DFT results

wurtzite SZn, (10-10)-oriented surface, top layer SZn, then SZn, from the bulk band edges by r2SCAN meta-GGA => ionization energy 6.34 eV; vs observed: SZn (phase not stated): ionisation energy 7.5 eV (photothreshold)
ordered In0.5Al0.5N [Pna2_1, #33], Al_i center by r²SCAN with HSE06 band edges (remark: further charges may be stable) => zero phonon line (hole capture at charge +2) 2.34 eV, relaxation energy (hole capture at charge +2) 0.88 eV, emission peak if radiative (hole capture at charge +2) 1.46 eV, emission width at 300 K (hole capture at charge +2) 0.57 eV